According to DFT (r2SCAN), Ta2Ru (C2/m) has a shortest center-to-vertex distance in the Ru coordination polyhedron of 2.678 angstrom and a maximum first-shell bond length around ruthenium of 3.287 angstrom. According to DFT (r2SCAN), Ru2CuAl6 (C2/c) has a shortest center-to-vertex distance in the Ru coordination polyhedron of 2.502 angstrom and a maximum first-shell bond length around ruthenium of 2.519 angstrom.